Within r2SCAN+rVV10, non-crystalline 60Ta2O5–24TiO2–16BaO (mol%) (remark: a learned potential made the glass; this method failed its lab check; its conductivities tend to be low) is found to have an AF thermal conductivity at 300 K of 0.670 W/(m·K) and a thermal diffusivity D at T = 300 K of 0.306 mm²/s. Within r2SCAN+rVV10, non-crystalline Ge24Ag9Te67 (remark: a learned potential made the glass; this method failed its lab check; its conductivities tend to be low) is found to have an AF thermal conductivity at 300 K of 0.149 W/(m·K) and a thermal diffusivity D at T = 300 K of 0.118 mm²/s. Within r2SCAN+rVV10, non-crystalline Ge19Te47S34 (remark: a learned potential made the glass; this method failed its lab check; its conductivities tend to be low) is found to have an AF thermal conductivity at 300 K of 0.127 W/(m·K) and a thermal diffusivity D at T = 300 K of 0.105 mm²/s. Within r2SCAN+rVV10, non-crystalline Ge30Se61Te9 (remark: a learned potential made the glass; this method failed its lab check; its conductivities tend to be low) is found to have an AF thermal conductivity at 300 K of 0.143 W/(m·K) and a thermal diffusivity D at T = 300 K of 0.114 mm²/s. non-crystalline Si0.87Al0.13O0.908N0.685 was studied in r2SCAN+rVV10 (remark: a learned potential made the glass; this method failed its lab check; its conductivities tend to be low), where its AF thermal conductivity at 300 K equals 1.10 W/(m·K) and its thermal diffusivity D at T = 300 K equals 0.562 mm²/s. Within r2SCAN+rVV10, non-crystalline 86.9In2O3–13.1SiO2 (mol%) (remark: a learned potential made the glass; this method failed its lab check; its conductivities tend to be low) is found to have an AF thermal conductivity at 300 K of 0.743 W/(m·K) and a thermal diffusivity D at T = 300 K of 0.305 mm²/s. Within r2SCAN+rVV10, amorphous Al50Si50 oxynitride with 6% N (remark: a learned potential made the glass; this method failed its lab check; its conductivities tend to be low) is found to have an AF thermal conductivity at 300 K of 1.07 W/(m·K) and a thermal diffusivity D at T = 300 K of 0.521 mm²/s. non-crystalline Ga20Ge18S50Se12 was studied in r2SCAN+rVV10 (remark: a learned potential made the glass; this method failed its lab check; its conductivities tend to be low), where its AF thermal conductivity at 300 K equals 0.238 W/(m·K) and its thermal diffusivity D at T = 300 K equals 0.162 mm²/s. Within r2SCAN+rVV10, non-crystalline 64HfO2-30SiO2-6TiO2 (mol%) (remark: a learned potential made the glass; this method failed its lab check; its conductivities tend to be low) is found to have an AF thermal conductivity at 300 K of 0.664 W/(m·K) and a thermal diffusivity D at T = 300 K of 0.290 mm²/s. Within r2SCAN+rVV10, amorphous Zr73La21Ti6 oxide (remark: a learned potential made the glass; this method failed its lab check; its conductivities tend to be low) is found to have an AF thermal conductivity at 300 K of 0.901 W/(m·K) and a thermal diffusivity D at T = 300 K of 0.376 mm²/s. non-crystalline C82Si18 (2.303 g/cm3) was studied in r2SCAN+rVV10 (remark: a learned potential made the glass; this method failed its lab check; its conductivities tend to be low), where its AF thermal conductivity at 300 K equals 1.24 W/(m·K) and its thermal diffusivity D at T = 300 K equals 0.696 mm²/s. Within r2SCAN+rVV10, non-crystalline Sb19Ge16S43Te22 (remark: a learned potential made the glass; this method failed its lab check; its conductivities tend to be low) is found to have an AF thermal conductivity at 300 K of 0.148 W/(m·K) and a thermal diffusivity D at T = 300 K of 0.117 mm²/s.